Calculated properties

1. Cu<sub>2</sub>SnS<sub>3</sub> (dicopper tin trisulfide) (space group Fdd2), (010) facet, film thickness 17.1 Å: PBEsol+D3(BJ) (remark: doubtful: it includes the strain energy of another functional's geometry) surface energy γ 0.79 J m⁻²
2. BaTiO<sub>3</sub> (barium titanate) (space group C2/c), (010) facet, film thickness 10.8 Å: SevenNet-0 (machine-learned potential) surface energy γ 0.52 J m⁻²
3. Ca4GeS5 (space group I4), (100) surface, 8.9 Å film: DFT-PBEsol surface energy γ 0.59 J m⁻²
4. Pd<sub>5</sub>Ni (space group R32), (10-10) facet, film thickness 4.0 Å: DFT (r2SCAN) surface energy γ 1.70 J m⁻²
5. Hf<sub>3</sub>CoGe<sub>2</sub> (space group Pnma), (001) facet, film thickness 10.3 Å: DFT-PBEsol surface energy γ 1.95 J m⁻²
6. Ba<sub>2</sub>MgAu (space group R3m), (11-20) facet, film thickness 19.0 Å: SCAN+rVV10 (remark: doubtful: it includes the strain energy of another functional's geometry) surface energy γ 0.54 J m⁻²
7. Np (neptunium) (space group P4/nmm), (100) facet, film thickness 9.1 Å: MS-B86bl (remark: doubtful: it includes the strain energy of another functional's geometry) surface energy γ 2.12 J m⁻²
8. MgLa<sub>2</sub>Co<sub>2</sub> (space group C2/m), (100) facet, film thickness 8.7 Å: hybrid DFT (HSE06) (remark: doubtful: it includes the strain energy of another functional's geometry) surface energy γ 0.83 J m⁻²